DFT results

r²SCAN gives a Ga atom (bonded to 4 O; 3.70 Å from the defect) at an O vacancy holding one H (charge +1; as H on metal; the missing O was bonded to 3 Ga; nearest metals Ga at 1.8 Å, Ga at 2.2 Å, Ga at 2.3 Å, Ga at 3.1 Å and Ga at 3.6 Å) in amorphous Ga2O3 (remark: such values missed their lab check; a learned potential made the glass; the sign means little, as η is near 1) a quadrupole coupling C_Q of ⁷¹Ga of -13.0 MHz and a field-gradient asymmetry η of 0.93.
r²SCAN gives a Ga atom (bonded to 4 O; 3.60 Å from the defect) at interstitial H (charge +1; as a hydroxyl; nearest metals Ga at 2.3 Å, Zn at 2.6 Å, Zn at 2.6 Å, Ga at 3.1 Å and Zn at 3.1 Å) in amorphous Ga-Zn oxide (Ga:Zn = 2:1) (remark: such values missed their lab check; a learned potential made the glass) a quadrupole coupling C_Q of ⁷¹Ga of 21.9 MHz and a field-gradient asymmetry η of 0.35.
HSE06 on r2SCAN geometries predicts that a Ga atom (bonded to 5 O; 3.97 Å from the defect) at interstitial H (charge -1; as a hydroxyl; nearest metals Ga at 2.4 Å, Ga at 2.5 Å, Ga at 2.6 Å, Ga at 3.1 Å and Ga at 3.2 Å) in amorphous Ga-Zn oxide (Ga:Zn = 5:1) (remark: such values missed their lab check; a learned potential made the glass; metals trap two of the electrons; includes a lasting rearrangement of the glass) has a quadrupole coupling C_Q of ⁷¹Ga of 12.2 MHz.
HSE06 on r2SCAN geometries predicts that a Ga atom (bonded to 5 O at 1.88 to 1.94 Å) in a-InGaO (In:Ga = 1:2) (quenched sample no. 4, free of defects) (remark: such values missed their lab check; a learned potential made the glass) has a quadrupole coupling C_Q of ⁷¹Ga of 9.3 MHz.
r²SCAN predicts that a Ga atom (bonded to 4 O at 1.84 to 1.89 Å) (the 3rd highest in coupling of 3 such) in a-InGaO (In:Ga = 1:5) (quenched sample no. 3, free of defects) (remark: such values missed their lab check; a learned potential made the glass; the sign means little, as η is near 1) has a quadrupole coupling C_Q of ⁷¹Ga of -16.0 MHz and a field-gradient asymmetry η of 0.94.
HSE06 on r2SCAN geometries gives a Ga atom (neighbours O at 1.86, 1.91, 1.91 and 2.00 Å; H at 1.77 Å; nearest metal In at 3.01 Å; 1.77 Å from the defect) at an O vacancy holding two H (charge 0; as two H on metals; the missing O was bonded to 1 In and 2 Ga; nearest metals Ga at 2.0 Å, Ga at 2.1 Å, In at 2.4 Å, In at 2.9 Å and Ga at 3.6 Å) in a-InGaO (In:Ga = 2:1) (remark: such values missed their lab check; a learned potential made the glass; the sign means little, as η is near 1) a quadrupole coupling C_Q of ⁷¹Ga of -7.1 MHz and a field-gradient asymmetry η of 0.99.
HSE06 on r2SCAN geometries predicts that a Ga atom (bonded to 5 O; 3.36 Å from the defect) at interstitial H (charge +1; as a hydroxyl; nearest metals Zn at 2.5 Å, Ga at 2.6 Å, In at 2.6 Å, Ga at 2.8 Å and Ga at 2.8 Å) in a-InGaZnO (In:Ga:Zn = 1:4:1) (remark: such values missed their lab check; a learned potential made the glass; includes a lasting rearrangement of the glass) has a quadrupole coupling C_Q of ⁷¹Ga of 5.7 MHz.
HSE06 on r2SCAN geometries predicts that a Ga atom (bonded to 5 O; 3.97 Å from the defect) at an O vacancy (charge 0; the missing O was bonded to 1 In and 2 Ga; nearest metals Ga at 1.5 Å, Ga at 1.6 Å, In at 2.3 Å, Zn at 2.9 Å and Zn at 2.9 Å) in amorphous In-Ga-Zn oxide (In:Ga:Zn = 1:2:1) (remark: such values missed their lab check; a learned potential made the glass) has a quadrupole coupling C_Q of ⁷¹Ga of 10.7 MHz.
LAK on r2SCAN geometries predicts that a Ga atom (bonded to 4 O; 3.46 Å from the defect) at an O vacancy holding two H (charge 0; as two H on metals; the missing O was bonded to 3 In and 1 Ga; nearest metals In at 2.1 Å, Ga at 2.2 Å, In at 2.4 Å, In at 2.4 Å and Ga at 3.7 Å) in a-InGaZnO (In:Ga:Zn = 3:2:1) (remark: such values missed their lab check; a learned potential made the glass) has a quadrupole coupling C_Q of ⁷¹Ga of -11.4 MHz.
LAK on r2SCAN geometries predicts that a Ga atom (bonded to 4 O; 3.25 Å from the defect) at an O vacancy holding one H (charge +1; as H on metal; the missing O was bonded to 3 In; nearest metals In at 2.0 Å, In at 2.1 Å, In at 2.3 Å, Zn at 2.8 Å and Ga at 3.3 Å) in a-InGaZnO (In:Ga:Zn = 3:1:1) (remark: such values missed their lab check; a learned potential made the glass; includes a lasting rearrangement of the glass) has a quadrupole coupling C_Q of ⁷¹Ga of -17.3 MHz.
HSE06 on r2SCAN geometries predicts that a Ga atom (neighbours O at 1.76, 1.78 and 1.80 Å; nearest metal Zn at 3.00 Å; 2.09 Å from the defect) at an O vacancy (charge +2; the missing O was bonded to 2 Ga and 1 Zn; nearest metals Ga at 2.1 Å, Zn at 2.6 Å, Zn at 3.0 Å, Ga at 3.3 Å and Zn at 3.4 Å) in a-GaZnO (Ga:Zn = 1:5) (remark: such values missed their lab check; a learned potential made the glass) has a quadrupole coupling C_Q of ⁷¹Ga of 67.5 MHz and a field-gradient asymmetry η of 0.28.
LAK on r2SCAN geometries predicts that a Ga atom (bonded to 4 O; 3.65 Å from the defect) at an O vacancy (charge +2; the missing O was bonded to 2 In and 1 Ga; nearest metals Ga at 2.3 Å, In at 2.5 Å, Zn at 2.6 Å, In at 2.9 Å and Zn at 3.2 Å) in amorphous phase of InGaZnO4 (3 K/ps quench) (remark: such values missed their lab check; a learned potential made the glass; includes a lasting rearrangement of the glass) has a quadrupole coupling C_Q of ⁷¹Ga of 13.1 MHz.